## Ni5Zn4Si2 (Immm, no. 71)
r2SCAN meta-GGA results
mass density: 7.69 g/cm3
energy relative to the most stable decomposition products: 70 meV/atom
cohesive energy Ec: 3.80 eV per atom
density of states at the Fermi level: 0.44 per eV per atom

## Ag2Te4O11 (Pmmn, no. 59)
r2SCAN meta-GGA results
B0: 80 GPa